Calculations on AlN, layered hexagonal, buckling suppressed by constraint, Zr dopant on 6.25% and compensating V_cation on 2.08% of cation sites (Al44Zr3N48 SQS supercell, one configuration, coherent with wurtzite (0001) at -2% biaxial strain) with GGA-PBEsol (remark: not checked against measurements) yield an a lattice parameter of 3.095 Å and a cell parameter c of 4.557 Å.
Calculations on C2H2(ad) → 2 CH(ad) on Si-terminated Mo3Si(110), precovered with 11.8 N per nm² (periodic surface cell of 1.35 square nanometres) with r2SCAN+rVV10//rev-vdW-DF2 (remark: the same calculation in rev-vdW-DF2 missed its lab check on clean surfaces' barriers; the layer has a lower arrangement that the search missed; the surface itself rearranges; the layer rearranges into a lower form than its reference; may include a further rebuilding of the surface) yield a ΔE_TS relative to the clean surface (gas-phase reference for both) of -0.05 eV.
Calculations on an In atom (neighbours O at 1.99, 2.02, 2.15 and 2.18 Å; nearest metal Zn at 3.09 Å; 1.69 Å from the defect) at an O vacancy (charge +2; the missing O was bonded to 2 In and 1 Zn; nearest metals In at 1.7 Å, In at 2.4 Å, Zn at 2.8 Å, Ga at 3.1 Å and Zn at 3.5 Å) in amorphous In-Ga-Zn-O (In:Ga:Zn = 2:1:2) with LAK on r2SCAN geometries (remark: such values missed their lab check, which had only other elements; a learned potential made the glass) yield a ¹¹⁵In C_Q of -441 MHz and an electric field gradient asymmetry parameter of 0.49.
With r2SCAN+rVV10, we obtain for the reaction H2S → SH* + H* (dissociative adsorption) on (2×1) oxygen-covered W(110) surface at half-monolayer coverage in threefold sites (1.13 nm² simulation cell) (remark: this method missed its lab check on barriers) an activation barrier from the adsorbed state of 0.20 eV, an E_TS relative to separated reactants of -0.57 eV and an E_a,rev of 1.55 eV.
With HSE, we obtain for the boron-manganese pair (BGa–MnGa) in α-gallium nitride (charge 0, spin 2, about C1 symmetry, nucleus: Mn with 4 N at 1.98 to 2.00 Å, part of the defect and with the most spin) a spin-up minus spin-down electron count in the atom's Voronoi cell of 3.855 electrons, a s-orbital spin population in the atom's PAW sphere of 0.027 electrons, a PAW-sphere p spin population of the atom of 0.056 electrons and a d-orbital spin population in the atom's PAW sphere of 3.677 electrons.
With HSE06-D3(BJ)//r2SCAN+rVV10 with a CCSD(T) cluster correction, we obtain for the etch step (*GeH)(*Si)2Si(OH) + HF(g) + H2O(g) → (*GeH)(*Si)2SiF + H2O(g) + H2O(g) (HF replacing OH, with H2O as the proton's relay) on Si0.5Ge0.5(100), with OH on each dimer's Si and H on its Ge, on alternate sides of the row (at the Si that starts bonded to O at 1.66, Si at 2.35, Si at 2.36 and Ge at 2.47 Å, whose 1.66 Å bond breaks, 1.22 nm² cell) (remark: r2SCAN+rVV10 missed its lab check on barriers; one random arrangement of the alloy; the saddle covers only part of the step) an energy barrier from the adsorbed reactants to the transition state of 0.86 eV, a TS energy relative to isolated reactants of -0.33 eV, a transition-state energy relative to the adsorbed products of 0.83 eV and an effective barrier (largest energy rise from an earlier to a later state along the pathway, including desorption) of 0.86 eV.
With r2SCAN on r2SCAN+rVV10 geometries, we obtain for an O atom (bonded to Ru) of intact adsorbed RuO4 on hexagonal La2O3 with a bare (0001) surface (adsorbate coverage of 0.83 per nm²) a ground-state Bader charge of O of -0.53 e.
Calculations on an O vacancy with added NH near the interface of SiO2 on relaxed Si0.25Ge0.75(001) (0.0 Å from interface 1 on the amorphous SiO2 side) with HSE (remark: one site in one model; shallow levels aren't counted) yield a thermodynamically stable charge state for all Fermi levels in the Si0.25Ge0.75 gap of 0.00 e.
Calculations on an AsGaIn≡As• centre near the interface of Al2O3 on As-terminated In0.5Ga0.5As(001) (1.4 Å into the In0.5Ga0.5As from interface 2, the lower As-terminated (001) face of In0.5Ga0.5As against Al2O3, total charge 0, reaction: As-H + H′2 → As-H′ + HH′) with HISS (remark: one path at one site in one model; an end point may not be fully relaxed; more than one step, with one saddle converged; the path dips below its start; not checked against measurements) yield a forward energy barrier of 1.04 eV.
Calculations on a gold atom occupying a cadmium lattice site (AuCd) in zinc-blende cadmium sulfide in F-43m with r²SCAN (remark: this charge state isn't settled) yield a nearest-neighbor Au-S distance (charge state +2) of 2.31 Å, a displacement of Au from the lattice site in charge state +2 of 1.12 Å, a nearest-neighbor Au-S distance (charge state 0) of 2.36 Å, a displacement of Au from the lattice site in charge state 0 of 0.65 Å, a nearest-neighbor Au-S distance (charge state -1) of 2.32 Å and a displacement of Au from the lattice site in charge state -1 of 1.02 Å.
With RPBE//rev-vdW-DF2, we obtain for the reaction Ir(CH2CHCHCH2)(Cp)* → Ir(CH2CHCHCH2)* + (Cp)* on Ir(111) precovered with 5.6 NH per nm² (periodic surface cell of 1.61 square nanometres) (remark: the layer has a lower arrangement that the search missed; counts from the reactant's rearranged layer; the top may be too high, as its layer is in a higher form than the reactant's; the search may have missed a lower arrangement of the layer; DFT didn't follow the whole path) an apparent activation barrier, referenced to the gas-phase reactant of 3.24 eV.
With HSE, we obtain for Sc on C's site in C in Fd-3m (net spin 0 μB at charge +1 and 1 μB at charge 0) (remark: the spin is unsure; may be a broken-symmetry spin state; such barriers missed their lab check, and real ones can be far lower) a nonradiative hole capture barrier in the Marcus approximation, charge state 0 before capture of 0.89 eV.
With harmonic transition-state theory on r2SCAN+rVV10//rev-vdW-DF2, we obtain for (CH3)3CNH2* → (CH3)3CNH* + H* on Mo(110) precovered with 1.8 CH2CHCHCH2/nm² (periodic surface cell of 1.12 square nanometres) (remark: the same calculation in rev-vdW-DF2 missed its lab check on clean surfaces' barriers; the layer has a lower arrangement that the search missed; any barrier to entering the layer is left out; may be too fast, as any rise to the separated fragments isn't counted) a log10(s_r) at 300 °C, with s_r the reactive sticking coefficient without blocking by the layer of 0.0.
With HSE06 ΔSCF, we obtain for an O atom (bonded to 3 Al at 1.83 to 1.86 Å; 2.4 Å from the defect's centre; 4.7 Å into the amorphous Al2O3 from the interface) at an O vacancy (charge 0; 3.7 Å into the amorphous Al2O3 from the interface) in a stack of amorphous Al2O3 on an amorphous SiO2 substrate (remark: atoms' shifts narrowly missed their lab check; one small model of the interface) a XPS binding-energy shift of O 1s from the same atom's defect-free value of 0.14 eV.
With HSE06 on r2SCAN geometries, we obtain for a Zn atom (bonded to 4 O; 3.74 Å from the defect) at an O vacancy (charge 0; the missing O was bonded to 2 Ga and 1 Zn; nearest metals Zn at 1.6 Å, Ga at 1.7 Å, Ga at 1.7 Å, Ga at 3.2 Å and Ga at 3.7 Å) in a-GaZnO (Ga:Zn = 5:1) (remark: such values missed their lab check; a learned potential made the glass) a C_Q(⁶⁷Zn) of 16.1 MHz.
Calculations on a vacancy of N next to interstitial H in h-BN in P63/mmc (at the measured lattice, charge 0) with r²SCAN (remark: the vacancy's electrons may be shared out unevenly) yield a Bader partial charge q on one boron atom lying 1.2 Å from the defect center of 2.09 e, an average partial charge from Bader analysis of 2 boron atoms 1.8 Å away from the defect center of 1.49 e, an average partial charge from Bader analysis of 2 nitrogen atoms 2.3 Å away from the defect center of -2.22 e, an average partial charge from Bader analysis of 2 nitrogen atoms 2.5 Å away from the defect center of -2.19 e, a Bader partial charge q on one boron atom lying 2.7 Å from the defect center of 2.22 e and a Bader partial charge q on one boron atom lying 2.8 Å from the defect center of 2.22 e.
Calculations on the sublimation reaction 2 HgI2(s) → Hg2I4(g) (structure: layered, space group: I41/amd, formula units per primitive cell: 8) with r2SCAN+rVV10//rev-vdW-DF2 (remark: the same calculation in rev-vdW-DF2 missed its lab check on differences between like compounds) yield a static-lattice sublimation energy of 143.6 kJ mol⁻¹ and an enthalpy change on sublimation at 298 K of 138.6 kJ mol⁻¹.
With r2SCAN on HSE06 geometries, we obtain for Co on Hf's site in HfZrO4 in Pc (polar orthorhombic phase, Hf and Zr in alternate (001) planes, charge -3, spin 1, about C1 symmetry, nucleus: Zr with 7 O at 1.97 to 2.29 Å, 3.15 Å from the atom with the most spin) a spin-up minus spin-down electron count in the atom's Voronoi cell of -0.039 electrons.
With DD-PBE0 on HSE06 geometries, we obtain for the strontium-tantalum pair (SrHf–TaHf) in monoclinic hafnium oxide (charge -2, spin 1/2, about C1 symmetry, nucleus: Sr with 7 O at 2.28 to 2.47 Å, part of the defect, 3.32 Å from the atom with the most spin) a ⁸⁷Sr QCC (eQV_zz/h) of 41.1 MHz and a spin-up minus spin-down electron count in the atom's Voronoi cell of 0.001 electrons.
Calculations on an O atom (bonded to 1 Ga and 2 Zn; 1.79 Å from the defect) at an O vacancy holding two H (charge +2; as one H on metal and a hydroxyl; the missing O was bonded to 2 Ga and 2 Zn; nearest metals Ga at 1.9 Å, Zn at 1.9 Å, Ga at 2.4 Å, Zn at 2.5 Å and Zn at 3.3 Å) in a-GaZnO (Ga:Zn = 2:1) with r²SCAN (remark: such values missed their lab check; a learned potential made the glass) yield a ¹⁷O NMR quadrupolar coupling parameter C_Q of 3.97 MHz and an electric field gradient asymmetry parameter of 0.36.
With RPBE on r2SCAN+rVV10 geometries, we obtain for one In atom on free-standing pristine monolayer h-BN, at 2% biaxial tension (remark: the same calculation in r2SCAN+rVV10 missed its lab check) an E_sheet + E_free atom − E_sheet+atom at the most stable site of -0.10 eV and a penetration transition-state energy vs. free atom of 9.01 eV.
With r²SCAN, we obtain for an O atom (bonded to 1 In and 3 Zn; 1.62 Å from the defect) at interstitial H (charge -1; as a hydroxyl; nearest metals Zn at 2.2 Å, Zn at 2.4 Å, Zn at 2.5 Å, Zn at 2.5 Å and Zn at 2.6 Å) in amorphous In-Zn oxide (In:Zn = 1:2) (remark: such values missed their lab check; a learned potential made the glass; it may ionize in a larger cell; metals trap two of the electrons, and in HSE06 such forms are almost never as stable as charge +1; includes a lasting rearrangement of the glass) a ¹⁷O NMR quadrupolar coupling parameter C_Q of -2.57 MHz and an electric field gradient asymmetry parameter of 0.34.
Calculations on the intermediate in the aqueous oxidation of the Si-As bond of SiF3-AsH2 (a cluster model of arsenic-doped silicon) by HO2⁻ (3 further explicit waters, etchant at 1 mol/L, multistep oxidation; at this point: adduct) with ωB97M-V/SMD//B3LYP-D4 yield a Si–As(leaving group) Wiberg bond index of 0.86, a partial charge on the central Si from IAO population analysis of 1.71 e, a leaving-arsenic IAO charge of -0.16 e and a Wiberg bond index (WBI) for the new Si-O bond of 0.55.
With HISS, we obtain for interstitial O in amorphous In-Zn oxide (In:Zn = 1:3) (at a site where it rests at charge 0 as a peroxide ion, with O bonded to Zn at 2.01 Å, Zn at 2.09 Å, In at 2.21 Å, and O bonded to Zn at 1.97 Å, In at 2.15 Å) (remark: a learned potential made the glass; not checked against measurements, and a related check on crystals missed; a single hole may be bound too weakly; one site in one model) an effective correlation energy U of -1.35 eV.
With HSE06 ΔSCF on r2SCAN geometries, we obtain for a Ga atom (with a share of the trapped electrons; neighbours O at 1.89, 1.92 and 1.98 Å; nearest metal Ga at 2.50 Å; 4.75 Å from the defect) at interstitial H (charge -1; as a hydroxyl; nearest metals Ga at 2.4 Å, Ga at 2.4 Å, Ga at 2.9 Å, Ga at 3.3 Å and Ga at 3.4 Å) in amorphous Ga2O3 (remark: not checked against measurements; a learned potential made the glass; metals trap two of the electrons; includes a lasting rearrangement of the glass; without the cell's charged background, about 0.2 eV higher per unit of positive charge) a Ga 2p core-level shift (CLS) from the mean Ga binding energy in the pristine film of -0.61 eV.
Calculations on the reaction N-SiH2(NEt2)* + NH2 → N-SiH2(NEtCHMe)* + NH3 (hydrogen abstraction by a radical; following N-H* + SiH2(NEt2)2 → N-SiH2(NEt2)* + HNEt2; the grafted Si is bonded to one NH of the surface) on (0001) surface of β-Si3N4 covered with NH2 (6.0 nm⁻²) and NH (6.0 nm⁻²) (computational cell spanning 1.50 nm^2) with r2SCAN+rVV10 yield a calculated thin-slab band gap with surface states for the starting surface of 3.79 eV, a calculated energy gap of the thin slab including surface states at the reaction's saddle point of 1.60 eV and a calculated HOMO–LUMO gap of the thin slab after reaction (including surface states, any gaseous by-product removed) of 2.20 eV.
Calculations on the gallium-chromium pair (Ga_Si–Cr_i) in diamond cubic silicon (spin state with total moment 4 μB for defect charge +1 and 5 μB for defect charge 0) with DD-r2SCAN + one-dimensional multiphonon theory with HSE06 coupling (remark: the carrier changes its orbital on the way; from an extrapolated curve; other routes probably dominate; such values missed their lab check badly, and real capture can be far faster) yield a direct non-radiative multiphonon capture cross-section for holes at 300 K, defect initially in charge state 0 of 2.5e-16 cm².
Calculations on an O vacancy with 2 N in place of 2 O beside it near the interface of Al2O3 on Al0.25Ga0.75N(0001) (interface 1, Al0.25Ga0.75N (0001) (Ga face)/amorphous Al2O3, d = 0.8 Å into the Al2O3) with HISS (remark: one site in one model; a metastable level in HSE06; the same calculation in HSE06 missed its lab check) yield a (+3/+2) charge transition level above the VBM of Al0.25Ga0.75N of 1.33 eV, a (0/-1) charge transition level above the VBM of Al0.25Ga0.75N of 3.94 eV and a (-1/-2) charge transition level above the VBM of Al0.25Ga0.75N of 4.02 eV.
With r²SCAN, we obtain for PtAl2 (platinum dialuminide) in Fm-3m (fluorite structure, equibiaxial tensile strain in the (100) plane, relaxed along the plane normal) (remark: past the first instability in r2SCAN) an effective elastic constant of the slowest sound wave at a biaxial strain of 12% of -1.4 GPa, an effective elastic constant of the slowest sound wave at a biaxial strain of 14% of -7.4 GPa, an effective elastic constant of the slowest sound wave at a biaxial strain of 16% of -18.0 GPa, an effective elastic constant of the slowest sound wave at a biaxial strain of 18% of -72.3 GPa and an effective elastic constant of the slowest sound wave at a biaxial strain of 20% of 2.0 GPa.
With LDA, we obtain for wurtzite ZnO with Na on 25% of the cation sites and B on 25% of the cation sites (stress-free, one quasi-random Zn24Na12B12O48 cell) (remark: not checked against measurements) a v_L along c at constant D of 5.43 km s⁻¹.
Calculations on Y on Al's site next to a vacancy of O in alpha-Al2O3 in R-3c (charge +1, spin 1/2, about C1 symmetry) with DD-PBE0 on HSE06 geometries yield a total aluminum spin population of 0.48 electrons, a total oxygen spin population of 0.28 electrons and a total yttrium spin population of 0.24 electrons.
Calculations on the gas-phase reaction Al(SiH3)3 → Al(SiH3)2 + SiH3 with a collision-limit estimate on ωB97M-V//PBE0-D3(BJ) (remark: not checked against measurements) yield a log10 of an upper bound on the high-pressure rate constant in s⁻¹ at 200 °C of -13.0, a log10 of an upper bound on the high-pressure rate constant in s⁻¹ at 300 °C of -7.6 and a log10 of an upper bound on the high-pressure rate constant in s⁻¹ at 400 °C of -3.7.